HSEsol run on tetragonal K2HgGeSe4 [#121] finished: εs = 10
r2SCAN run on Zr3ZnO [Cmcm] finished: ρph(300 K) along the best-conducting direction (r2SCAN) = 28.10 uOhm cm
r²SCAN+rVV10 run on monoclinic AgMgGaSe3 [#8] finished: calculated Kane energy at the minimum direct band gap = 1.39 eV
r2SCAN run on rhombohedral Ag2ZrTeO6 (02-21) [#148] (remark: may be polar) finished: surface energy = 1.2 J m⁻²
r2SCAN run on tetragonal Hg2GeSiP4 [#82] finished: calculated density = 5.97 g/cm^3, signed distance to the hull of all other phases (positive above) = 4 meV atom⁻¹, cohesive energy Ec = 2.94 eV per atom
DD-RSH-CAM with spin-orbit coupling run on BaAs2 [Pc] finished: calculated band gap = 0.8 eV
G0W0 with spin-orbit coupling run on Sr3AsP [P21/c] finished: calculated band gap = 1.4 eV
r²SCAN+U run on orthorhombic BeGeN2 (010) [#33] finished: surface energy = 2.1 J m⁻²
r²SCAN+U run on monoclinic Tl2Mn3F8 [#12] finished: calculated density = 5.24 g/cm^3, signed distance to the hull of all other phases (positive above) = 56 meV atom⁻¹
r2SCAN run on cubic Cu4TiSe4 [#215] finished: magnetization M = 0.0 μB per atom
r2SCAN run on rhombohedral Mn3Co3Ga2 (11-23) [#160] finished: surface energy = 2.2 J m⁻²
r2SCAN run on tetragonal Ga2TeS2 [#109] finished: calculated density = 4.21 g/cm^3, signed distance to the hull of all other phases (positive above) = -21 meV atom⁻¹, cohesive energy Ec = 3.45 eV per atom
r²SCAN+DMFT at 600 K with no U on the anions and a fixed double counting, paramagnetic, from the conductivity under 0.5 eV run on orthorhombic Mn5As4 [#36] finished: plasma energy ħω_p from σ1(ω) below 0.5 eV in dynamical mean-field theory = 3.13 eV
perturbation theory (r²SCAN) run on rhombohedral CsSn2(AsO4)3 [#148], temperature: 900, bands: hse06, carriers: holes, doping: 19 finished: ε∞ used in AMSET = 3.2
r2SCAN run on K2MnCr2Se6 [C2/m] finished: shear modulus G = 23 GPa, Young modulus = 58 GPa
r²SCAN, quasi-harmonic to first order run on monoclinic La2Al2Si3 [#12] finished: αV/3 at 300 K (r2SCAN) = 10.24 ppm/°C, mean αL (r²SCAN, 300–1000 K) = 11.0 ppm/°C, average Grüneisen parameter at 300 K (r2SCAN) = 1.36, constant-volume thermal pressure coefficient at 300 K from the r2SCAN functional = 2.23 MPa/K
Boltzmann equation in r²SCAN run on orthorhombic Hf(CN2)2 [#60] finished: fraction of the phonon thermal conductivity carried by interband tunneling at 300 K (r2SCAN BTE) = 18.79 %, max/min LTC anisotropy at 300 K (DFT-r2SCAN + BTE) = 1.96, κ_lat along the lowest-conductivity axis (T = 300 K, r²SCAN) = 1.41 W/m·K, ⟨Γ/ω⟩ (phonon BTE, r2SCAN, 300 K) = 3.69 %, average lattice thermal conductivity at 300 K from the Boltzmann transport equation with r2SCAN = 1.90 W/m·K
AMSET without the carriers' screening of phonons (r²SCAN's bands fitted to HSE06's, with spin-orbit coupling) run on CaMg5O6 [C2/m], temperature: 900, bands: hse06, carriers: electrons, doping: 19 finished: AMSET-calculated electron mobility μe at 900 K = 10 cm²/(V s), μe (AMSET, 900 K, second-best axis) = 10 cm²/(V s), fraction of electron scattering due to polar phonons in the pure crystal at 900 K = 99 %, intrinsic electron–polar-phonon scattering rate at 900 K = 455.6 per ps, AMSET carrier mobility at an n-type doping level of 10¹⁹ cm⁻³ and T = 900 K = 9 cm²/(V s), n-type electrical conductivity from AMSET at a carrier density of 10¹⁹ cm⁻³ and T = 900 K = 14 S/cm
r²SCAN+U run on monoclinic LiNi3O4 [#12] finished: mean free path at which the normalized cumulative κph reaches 0.5 at 300 K in r²SCAN+U BTE calculations = 45.6 nm, r2SCAN+U BTE 4ph share of heat-carrying phonon scattering at T = 300 K = 8.6 %
the Bethe-Salpeter equation for an X-ray absorption spectrum (on r²SCAN's bands) run on triclinic KSn(SO4)F [#2] finished: X-ray absorption cross section at the first maximum of the fluorine K edge from the Bethe–Salpeter equation = 1.56 Mb
AMSET (on HSE06's bands) run on monoclinic InSbS [#12] finished: electron mobility in the photodiode = 388.9 cm²/(V s), μp in the photodiode = 55.9 cm²/(V s)
r2SCAN run on trigonal Tl2Pt3SnS6 [#164] finished: formation enthalpy = -0.6 eV per atom
r²SCAN+rVV10 run on orthorhombic CaPdIn [#62] finished: intermediate principal plasma energy normalized to the largest = 0.77, flat-surface absorptance averaged over the solar spectrum = 36 %, luminous transmittance in daylight (10 nm film) = 34 %, plasmonic quality factor −ε1/ε2 at 1550 nm = 0.75, reflectivity R(λ = 1550 nm) = 79 %, 1550 nm reflectivity contrast between light polarizations = 8 points
r2SCAN run on hexagonal ZrNbNi6 [#187] finished: calculated density = 8.98 g/cm^3, signed distance to the hull of all other phases (positive above) = 13 meV atom⁻¹, cohesive energy Ec = 5.35 eV per atom, DOS(EF) = 0.54 per eV per atom
r²SCAN+rVV10 run on trigonal Y2O2S finished: incompressibility = 130 GPa
the bands' velocities (r²SCAN, with PBEsol's spin-orbit correction) run on MnP-type ZrTe [Pnma] finished: intraband plasma energy at the r2SCAN level = 1.95 eV
r2SCAN run on orthorhombic Sr3Zr2O7 [#63] finished: magnetization M = 0.0 μB per atom
HSE06 run on trigonal SrMg2Bi2 [#164], temperature: 300 finished: HSE06 lattice thermal conductivity κ_lat in the c direction at 300 K from the phonon Boltzmann equation = 4.51 W/m·K
HSE06 with spin-orbit coupling where it matters, at 300 K run on tetragonal MgGa2SiN4 [#121] finished: m*_DOS,e (HSE06) = 0.30 m₀
r2SCAN run on ilmenite CdTiO3 finished: lattice thermal conductivity along the a axis at 300 K from the Boltzmann transport equation with r2SCAN = 6.47 W/m·K, lattice contribution to the thermal conductivity along b at 300 K (Boltzmann transport, r2SCAN meta-GGA) = 6.47 W/m·K, lattice thermal conductivity along [001] at 300 K obtained by solving the BTE with r2SCAN force constants = 5.57 W/m·K, phonon mean free path at 50% cumulative lattice thermal conductivity at 300 K (BTE, r2SCAN) = 57.1 nm, lattice contribution to the thermal conductivity at 300 K (directional average, single isotope per element, r2SCAN + BTE) = 6.23 W/m·K, relative weight of four-phonon processes in the scattering of heat-conducting phonons at 300 K (r2SCAN Boltzmann transport) = 8.0 %
r2SCAN run on monoclinic Ba8In8O19 [#8] finished: interband spacing to the next-higher band at the electron band edge = 0.96 eV, smallest energy separation to the next band among states near the valence band maximum = 0.02 eV, mh* along the lightest direction = 6.15 m₀, largest principal effective mass of holes = 29.41 m₀, magnitude of the exchange splitting of the valence band edge = 0.00 eV, energy separation to the next band at the valence band maximum = 0.11 eV
r2SCAN run on Heusler Pd2MnSb [#225] finished: shear modulus G = 18 GPa, Young modulus = 52 GPa